crystal, symmetry, lab value, method, shear elastic modulus [GPa], Young modulus [GPa], ν, theoretical density [g/cm3], inverse volume compressibility [GPa], universal anisotropy
CsHO4S, P2_1/m, CsHO4S (P21/c): density 3.352 g/cm³ (289 K), r2SCAN, 7.7, 20.4, 0.32, 3.37, 18.5, 2.1
Fe4Pt, I4/m, -, r2SCAN, 85.6, 224, 0.31, 11, 197, 1.1
Ca4Ga2Mg, R-3m, -, r2SCAN, 14.2, 37.0, 0.30, 2.68, 31.2, 3.2
CaO4Sc2, Cmcm, CaO4Sc2 (Pnma): density 3.89 g/cm³, r2SCAN, 89.9, 228, 0.27, 3.89, 161, 0.42
SrAu2Ge2, P4/nmm, "SrAu2Ge2 (ThCr2Si2 type, I4/mmm): density 9.89 g/cm³ (X-ray density, X-ray diffraction)", r2SCAN, 22.6, 62.0, 0.37, 9.68, 79.9, 0.23
Cu6GaO8, Fm-3m, -, r2SCAN, 27.1, 76.8, 0.42, 5.26, 156, 1.1
CuGaPdRh, F-43m, -, r2SCAN, 75.7, 201, 0.33, 10.7, 197, 0.66
ordered CdTe0.25Se0.5S0.25, I-42m, -, r²SCAN+rVV10, 14.6, 40.2, 0.37, 5.51, 52.9, 1.3
Al5Co4Cu, P4/mmm, -, r2SCAN, 113, 276, 0.23, 6.17, 168, 0.57
GaNiRh3, Cmcm, -, r2SCAN, 87.9, 234, 0.33, 11.1, 228, 2.0
AsMg2Ni3, R-3m, -, r2SCAN, 70.5, 179, 0.27, 6.18, 131, 0.20
Ag2Ga4Sc3, C2/m, -, r2SCAN, 53.0, 133, 0.26, 6.38, 88.9, 0.19
GaIrRhV, I-4m2, -, r2SCAN, 94.9, 252, 0.33, 12.6, 246, 0.61
Ag2La3Sn4, C2/m, -, r2SCAN, 33.7, 86.3, 0.28, 7.40, 64.2, 0.89
Ni4Sb3Se5, R3, -, r2SCAN, 50.3, 129, 0.28, 7.47, 96.7, 0.17
BIrY, P-6m2, -, r2SCAN, 36.9, 103, 0.39, 9.74, 149, 0.31
NiP2O6, C2/c, -, r²SCAN+U, 61.0, 152, 0.25, 3.60, 98.6, 0.47
NiSr2Zn2, C2/m, -, r2SCAN, 13.5, 35.9, 0.32, 4.70, 32.8, 0.46
Ag2Ba5Sn, I4/mcm, -, r2SCAN, 8.7, 22.7, 0.31, 5.15, 19.7, 0.26
AuBr3H4N, Pmc2_1, -, r²SCAN+rVV10, 8.3, 22.1, 0.33, 4.77, 19.5, 6.0
Nd(NO3)(SO4)·3H2O, P21/m, -, r²SCAN+rVV10, 20.2, 52.2, 0.29, 3.14, 36.2, 0.91
MgNaSb, P4/nmm, -, r²SCAN+rVV10, 18.3, 45.8, 0.25, 3.46, 30.3, 0.55
O6RbTe2, Fd-3m, -, r2SCAN, 59.6, 153, 0.28, 5.15, 116, 0.04
Cu4Ga2MgTi, P4/mmm, -, r2SCAN, 45.4, 121, 0.34, 7.17, 124, 3.8